Calculated properties

HSE06 on r²SCAN geometries run on amorphous InGaZnO4 of low density (4.75 g/cm³), In atom (neighbours O at 2.06, 2.07, 2.18, 2.22 and 2.27 Å; nearest metal Ga at 3.07 Å; 5.11 Å from the defect) at an O vacancy (charge +1; the missing O was bonded to 1 In, 2 Ga and 1 Zn; nearest metals Ga at 1.9 Å, Ga at 2.1 Å, In at 2.3 Å, Zn at 2.5 Å and Ga at 2.9 Å) (remark: a learned potential made the glass; this form is never the stable one in HSE06) finished: s contribution to the local spin moment in the PAW sphere = 0.005 electrons, p-orbital spin population in the atom's PAW sphere = 0.002 electrons, on-site d spin population (PAW sphere) = 0.001 electrons